DFT results

We ran r2SCAN+rVV10//rev-vdW-DF2 on O₃(ads) → O₂(ads) + O(ads) on Ir(211) at a CH₂CHCH₂ precoverage of 1.8 nm⁻² (surface cell area 1.09 nm²) (remark: the same calculation in rev-vdW-DF2 missed its lab check on clean surfaces' barriers; a stray imaginary mode, so a lower structure may lie near; an adsorbed state may be short-lived; it may split as it lands; no saddle, as the path falls straight to the products) and found that its energy of the proposed path's top above the adsorbed reactant is 0.00 eV. When the reaction AlH2(Me-amd)* → AlH(Me-amd)* + H* on Al/Cu-terminated θ-CuAl2(101) (Me-amd: N,N'-dimethylacetamidinate) is calculated with RPBE//rev-vdW-DF2 (remark: no saddle, as the path falls straight to the products), the energy of the proposed path's top above the adsorbed reactant is 0.03 eV and the energy of the proposed path's top relative to the gas-phase reactant is -0.22 eV. When the reaction MoH2Cp2* → MoH2(Cp)* + (Cp)* on Mo(111) is calculated with rev-vdW-DF2 (remark: this method missed its lab check; an adsorbate's ring lies on the surface, and has nearly left its metal; the barrier may be far too high, as the path may not begin at the reactant's lowest pose; it probably has a faster way to split; no saddle, as the path falls straight to the products), the energy of the proposed path's top above the adsorbed reactant is 1.34 eV. When SiH₃CH₃(ads) → SiH₂CH₃(ads) + H(ads) on Si-terminated TaSi₂(10-12), CH₃O-precovered at 7.9 nm⁻² (surface cell area 1.53 nm²) is calculated with r2SCAN+rVV10//rev-vdW-DF2 (remark: the same calculation in rev-vdW-DF2 missed its lab check on clean surfaces' barriers; the surface itself rearranges; the layer rearranges into a lower form than its reference; an adsorbed state may be short-lived; it may split as it lands; the layer has a lower arrangement that the search missed; counts from the reactant's rearranged layer; the top may be too high, as its layer is in a higher form than the reactant's; the search may have missed a lower arrangement of the layer; may include a further rebuilding of the surface; the barrier may be far too high, as the top wasn't joined to the reactant; no saddle, as the path falls straight to the products), the energy of the proposed path's top above the adsorbed reactant is 0.07 eV.